## monoclinic Al₂Ga₂GeAs₂Se (space group C2)
hybrid DFT (HSE06) results
highest Γ-point phonon frequency of the simulation cell: 381.2 1/cm
ΔE_mix vs. I4̄2m Ga₄GeAs₂Se and I4̄2m Al₄GeAs₂Se: 0.101 meV atom⁻¹

## rhombohedral MgMnAu₃Sn (space group R3m)
SevenNet-0 (machine-learned potential) results
remark: not the ground state
highest Γ-point phonon frequency of the simulation cell: 251.8 1/cm

## tetragonal Ti₂Co (space group I4/mcm)
EAM (force field) results
remark: doubtful: it relaxed to a cell whose proportions differ from the given one's by over 8%
highest Γ-point phonon frequency of the simulation cell: 340.9 1/cm

## tetragonal InGaAlBP₄ (space group I4̄)
DFT (PBEsol) results
highest Γ-point phonon frequency of the simulation cell: 623.0 1/cm
ΔE_mix vs. I4̄2m Ga₂AlBP₄ and I4̄2m In₂AlBP₄: 4.354 meV atom⁻¹

## tetragonal BeZnTe₂ (space group P4̄m2)
r²SCAN+D3(BJ)-ATM results
highest Γ-point phonon frequency of the simulation cell: 470.6 1/cm
ΔE_mix vs. F4̄3m ZnTe and F4̄3m BeTe: 19.61 meV atom⁻¹

## monoclinic Pt₂Si₂SO₅ (space group Cm)
rVV10 results
highest Γ-point phonon frequency of the simulation cell: 832.7 1/cm

## monoclinic In₂AlPTe₃ (space group Cm)
DFT (r2SCAN) results
highest Γ-point phonon frequency of the simulation cell: 374.4 1/cm

## Cu2SnSTeSe (space group P21)
DFT (PBEsol) results
highest Γ-point phonon frequency of the simulation cell: 289.2 1/cm
ΔE_mix vs. Cmc21 Cu₂SnSSe₂ and Cmc21 Cu₂SnSTe₂: 4.205 meV atom⁻¹

## orthorhombic CdZn₂SeTe₂ (space group Imm2)
hybrid DFT (HSE06) results
highest Γ-point phonon frequency of the simulation cell: 197.1 1/cm

## monoclinic Ag₂SiTe₃ (space group Cm)
DFT (PBEsol) results
highest Γ-point phonon frequency of the simulation cell: 358.9 1/cm

## monoclinic Ba₃Sr₂CaSi₂Cl₄ (space group C2)
DFT (r2SCAN) results
highest Γ-point phonon frequency of the simulation cell: 253.2 1/cm
ΔE_mix vs. Immm Ba₂SrSiCl₂ and Immm SrCa₂SiCl₂: 4.890 meV atom⁻¹

## monoclinic K₂InCoO₄ (space group Cm)
PET-OMat-S (machine-learned potential) results
highest Γ-point phonon frequency of the simulation cell: 575.5 1/cm

## tetragonal Rb₂VF₄ (space group I4/mmm), +0.5% equibiaxial strain in (001)
DFT (PBEsol) results
highest Γ-point phonon frequency of the simulation cell: 482.8 1/cm
highest spin magnetic moment among all atomic sites: 2.323 μB
strain-induced change in total energy: 0.308 meV atom⁻¹
mean biaxial stress (tension positive): 0.583 GPa

## monoclinic Ag₂CdGeTe₂Se₂ (space group C2)
DFT (r2SCAN) results
highest Γ-point phonon frequency of the simulation cell: 253.2 1/cm
ΔE_mix vs. I4̄2m Ag₂CdGeTe₄ and I4̄2m Ag₂CdGeSe₄: 5.686 meV atom⁻¹

## KRbPdO2 (space group C2/m)
DFT (r2SCAN) results
highest Γ-point phonon frequency of the simulation cell: 523.7 1/cm
ΔE_mix vs. Immm Rb₂PdO₂ and Immm K₂PdO₂: 6.050 meV atom⁻¹

## rhombohedral MnPtF₆ (space group R3̄), [112̄0] axis strained uniaxially by +2%
PET-OMat-S (machine-learned potential) results
highest Γ-point phonon frequency of the simulation cell: 605.9 1/cm
strain-induced change in total energy: 0.437 meV atom⁻¹
longitudinal stress in uniaxial tension (+) or compression (−): 0.504 GPa

## orthorhombic Ca₃GeO (space group Imma)
DFT (PBEsol) results
highest Γ-point phonon frequency of the simulation cell: 380.6 1/cm

## Sb2Te2S (space group C2/m)
DFT-LDA results
highest Γ-point phonon frequency of the simulation cell: 202.9 1/cm

## tetragonal Hf₂N (dihafnium nitride) (space group P4₂/mnm)
PET-MAD-S 1.6 (machine-learned potential) results
highest Γ-point phonon frequency of the simulation cell: 561.8 1/cm

## AlInS3 (space group Cc)
PET-OMat-S+D3(BJ) (machine-learned potential) results
highest Γ-point phonon frequency of the simulation cell: 496.8 1/cm
ΔE_mix vs. I41md In₂S₃ and I41md Al₂S₃: -7.371 meV atom⁻¹

## triclinic RbGaGeBr₅Cl (space group P1)
DFT (PBEsol) results
highest Γ-point phonon frequency of the simulation cell: 245.2 1/cm

## orthorhombic CdHg₃Te₄ (space group Amm2)
DFT (PBEsol) results
highest Γ-point phonon frequency of the simulation cell: 152.2 1/cm
ΔE_mix vs. P42/mnm CdTe and P42/mnm HgTe: 3.105 meV atom⁻¹

## CuAu-ordered AlGaN₂
DFT (PBEsol) results
highest Γ-point phonon frequency of the simulation cell: 700.6 1/cm
ΔE_mix vs. F4̄3m AlN and F4̄3m GaN: 1.484 meV atom⁻¹

## CaAg2SiSeS3 (space group P1)
hybrid DFT (HSE06) results
highest Γ-point phonon frequency of the simulation cell: 519.5 1/cm
ΔE_mix vs. I222 CaAg₂SiSe₄ and I222 CaAg₂SiS₄: 0.443 meV atom⁻¹